Calculated properties

Calculations on an O atom (bonded to 1 In and 2 Ga at 1.84 to 2.13 Å) in a-In–Ga–Zn–O with cation ratio In:Ga:Zn = 1:2:1 (pristine structure from quench run 8) with HSE06 on r²SCAN geometries (remark: such values missed their lab check; a learned potential made the glass) yield a quadrupole coupling C_Q of ¹⁷O of 5.91 MHz. With optB88-vdW//rev-vdW-DF2, we obtain for SiI2 on Ru/Si-terminated CsCl-type RuSi(110) precovered with 10.3 Si atoms per square nanometre (0.97 nm² of surface per periodic cell) (remark: the same calculation in rev-vdW-DF2 missed its lab check on clean surfaces) an adsorption energy (negative if bound) of -2.77 eV. With r²SCAN-D4/SMD//B3LYP-D4, we obtain for In–O bond cleavage in the indium silicate cluster model [In(OH)3–OSi(OH)3]⁻ by aqueous H3PO4 (explicit solvation by 3 further H2O, 1 mol dm⁻³ etchant, mechanism in which the metal first coordinates the new ligand) (remark: this method missed its lab check; in ωB97M-V/SMD it lies below a neighboring minimum, so is no barrier from that side; includes the metal's uptake of water; the metal may hold too few waters; forms with a further bridge, which can be much lower, were left out) a Gibbs energy of the second transition state relative to the separated reactants (H transfer, 25 °C) of -81.4 kJ/mol. Calculations on a surface O atom (bonded to Ga, and to Zr of the adsorbate; 0.5 Å below the adsorbate-free surface's top heavy atom) beside the adsorbed product of the step O-Zr(NMe2)3* + H2O → O-Zr(NMe2)2(OH)* + HNMe2 (earlier: Zr(NMe2)4 binds at O-H and loses NMe2 as HNMe2) on amorphous InGaZnO4 with 6.9 OH per nm² (coverage 0.86 per nm²) with PBEsol ΔSCF on r²SCAN+rVV10 geometries (remark: its lab check passed, but had no case like this; one small patch, and a learned potential made the glass; the surface is metastable, as it has a lower form; the product may have lower forms) yield a core-level O 1s binding energy (from the vacuum level of the adsorbate-free surface, calibrated to one measured line) of 535.11 eV and a core-level O 1s binding-energy shift (relative to the substrate's own line) of 0.46 eV. Calculations on the reaction AlH(iPr-amd)* → Al(iPr-amd)* + H* on Al-terminated NiAl(100) (iPr-amd: N,N'-diisopropylacetamidinate) with harmonic transition-state theory on r²SCAN+rVV10//rev-vdW-DF2 (remark: the same calculation in rev-vdW-DF2 missed its lab check on barriers) yield a log10 of the forward rate constant in s⁻¹ (200 °C) of 0.3, a log10 of the forward rate constant in s⁻¹ (300 °C) of 2.7, a log10 of the forward rate constant in s⁻¹ (400 °C) of 4.4 and a log10 of the backward rate constant in s⁻¹ (300 °C, per site at unit coverages) of 2.5. With rev-vdW-DF2, we obtain for Ni(cyclo[C(CHCH3)CHCHCHCH]) adsorbed on Al-terminated Ni2Al3(10-11) a shortest bond from adsorbate Ni to surface Al of 2.31 Å, a shortest bond from adsorbate C to surface Al of 2.11 Å, a longest C-C bond length within the adsorbate of 1.54 Å and a longest Ni-C bond length within the adsorbate of 2.31 Å. With r²SCAN+rVV10, we obtain for a 6-atom cobalt cluster on the bare (110) surface of rutile TiO2 (most stable structure located, not reacted with the substrate) (remark: this method missed its lab check; an atom lies within the surface; includes the cost of raising sunken adatoms to the surface; depends on the slab's thickness) a binding energy per atom against isolated adatoms (positive if bound) of -0.02 eV and an energy to detach one atom as an isolated adatom of 0.04 eV. Calculations on the ligand transfer F* + SiCl4 → Cl* + SiFCl3, which hands Cl to a top Zr atom (originally bonded to 6 F; already with 2 Cl in place of as many F) on β-ZrF4(100) slab (simulation cell with a 1.54 nm² cross-section parallel to the surface) with rev-vdW-DF2//r²SCAN+rVV10 (remark: r2SCAN+rVV10 missed its lab check on barriers) yield an activation barrier (from the adsorbed state) of 1.54 eV, a transition-state energy (relative to the separated reactants) of 1.13 eV and a reverse barrier (from the adsorbed products) of 0.72 eV. With harmonic transition-state theory on rev-vdW-DF2, we obtain for Al(CH3)2Cl(ads) → Al(CH3)Cl(ads) + CH3(ads) on the Al-terminated (110) surface of Al3Ta at a CH3 precoverage of 8.6 nm⁻² (1.4 nm² of surface per periodic cell) (remark: this method missed its lab check on clean surfaces' barriers; the layer has a lower arrangement that the search missed; the layer rearranges into a higher form than its reference, and a lower one may exist; may be too fast, as any rise to the separated fragments isn't counted) a log10 of the forward rate constant in s⁻¹ (200 °C) of -21.6, a log10 of the forward rate constant in s⁻¹ (300 °C) of -16.2, a log10 of the forward rate constant in s⁻¹ (400 °C) of -12.4 and a log10 of the reaction probability per collision from the gas (300 °C, if the layer doesn't block it) of -29.0. With r²SCAN+rVV10, we obtain for the reaction SbH* → Sb* + H* (decomposition of an adsorbed fragment; the group's H moves to a surface Ge atom that is bonded to its site) bridging neighbouring atoms of two dimers in one row (Ge and Ge) on otherwise clean Si(001)-2×1, with its top layer of Ge (2.36 nm² cell) a zero-point correction to the activation barrier of -0.06 eV. Calculations on the reaction O-H* + SiH3(NiPr2) → O-SiH3* + HNiPr2 (first ligand exchange) on monoclinic HfO2(-111), hydroxylated with 2.3 nm⁻² terminal OH, 2.3 nm⁻² bridging OH and 2.3 nm⁻² H2O (cell cross-section 1.31 nm² parallel to the surface) with rev-vdW-DF2//r²SCAN+rVV10 (remark: r2SCAN+rVV10 missed its lab check on barriers; a higher saddle may lie on the way; the by-product is still bonded; the path ends above the lowest product, and the step's own rise may be far lower) yield an overall barrier (largest rise from any state to a later one, desorption included) of 0.87 eV. With DD-PBE0 on HSE06 geometries, we obtain for Os on In's site in bixbyite In2O3 (space group Ia-3) (charge +3, spin 1, on the In site with 6 O at a mean 2.19 Å, about C2 symmetry, nucleus: In with 6 O at 2.13 to 2.41 Å, 3.43 Å from the atom with the most spin, mean of 2 alike) (remark: the isotropic part lacks core polarization) an isotropic ¹¹⁵In hyperfine coupling a of 43.6 MHz and an axial ¹¹⁵In hyperfine coupling b (A∥ = a + 2b) of 1.98 MHz. Calculations on the gas-phase reaction SiH2IOCH3 + CH3OH → SiH2(OCH3)2 + HI with CCSD(T)//ωB97X-D3(BJ) yield a reaction enthalpy at 298 K of -27.8 kJ/mol. With r2SCAN, we obtain for an In atom (neighbours O at 2.10, 2.12, 2.22, 2.29 and 2.33 Å; H at 1.90 Å; nearest metal In at 3.25 Å; 1.9 Å from the defect) at interstitial H (charge -1; as H on metal; nearest metals In at 1.9 Å, In at 2.0 Å, Zn at 2.7 Å, Ga at 2.9 Å and In at 3.4 Å) in a-In–Ga–Zn–O with cation ratio In:Ga:Zn = 3:1:1 (remark: not checked against measurements; a learned potential made the glass; usually not the lowest form at this charge; without the cell's charged background, about 0.2 eV higher per unit of positive charge; with the core hole its sign may differ) an initial-state In 1s binding-energy shift (relative to its element's mean in the defect-free film) of -0.13 eV and an initial-state In 1s binding-energy shift (relative to the same atom without the defect) of -0.10 eV. With HSE06, we obtain for a Si vacancy near the Si3N4/Si(111) interface (0.7 Å into the Si from interface 1, at a site bonded to 1 N + 3 Si) (remark: one site in one model; a nearby site is lower; a lower state of another sort isn't counted; this method missed its lab check) a vertical level above valence band of Si (charge 0 to -1) of 0.98 eV, a relaxation energy after the vertical transition (charge 0 to -1) of 0.19 eV, a vertical level above valence band of Si (charge -1 to 0) of 0.61 eV, a relaxation energy after the vertical transition (charge -1 to 0) of 0.18 eV and a mass-weighted displacement ΔQ between the charge states (0/-1) of 1.4 amu^½ Å. With r2SCAN, we obtain for interstitial Mo in IrO2 (space group P42/mnm) a Bader charge of Mo of 1.94 e, a magnetic moment of Mo of 0.78 μB, a relaxation volume of 12.9 Å³, a shortest Mo-O distance of 2.02 Å and a shortest Mo-Ir distance of 2.48 Å.